Computed values

Calculations on an O atom (bonded to 1 In and 2 Ga at 1.86 to 2.20 Å) in amorphous indium gallium zinc oxide with an atomic ratio of In:Ga:Zn = 2:2:1 (sample 3, generated by quenching, no defect introduced) with LAK on r²SCAN geometries (remark: such values missed their lab check; a learned potential made the glass) yield a ¹⁷O quadrupole coupling C_Q (eQV_zz/h) of 5.41 MHz. With HSE06 on r²SCAN geometries, we obtain for an O atom (bonded to 2 In and 1 Ga at 1.89 to 2.22 Å) in amorphous InGaZnO4 quenched at 270 K/ps (sample 6, generated by quenching, no defect introduced) (remark: such values missed their lab check; a learned potential made the glass; the sign means little, as η is near 1) a ¹⁷O quadrupole coupling C_Q (eQV_zz/h) of 4.64 MHz. Calculations on an O atom (bonded to 4 In; 2.52 Å from the defect) at an O vacancy holding two H (charge 0; as two H on metals; the missing O was bonded to 3 In; nearest metals In at 2.0 Å, In at 2.1 Å, In at 2.3 Å, In at 2.8 Å and In at 3.3 Å) in amorphous InZnO_x (In/Zn = 5/1) with HSE06 on r²SCAN geometries (remark: such values missed their lab check; a learned potential made the glass) yield a ¹⁷O quadrupole coupling C_Q (eQV_zz/h) of 1.99 MHz. Calculations on an O atom (bonded to 1 In, 1 Ga and 1 Zn at 1.80 to 2.02 Å) in amorphous indium gallium zinc oxide with an atomic ratio of In:Ga:Zn = 1:3:2 (sample 7, generated by quenching, no defect introduced) with r²SCAN with semicore states (remark: such values missed their lab check; a learned potential made the glass) yield a ¹⁷O quadrupole coupling C_Q (eQV_zz/h) of 5.36 MHz.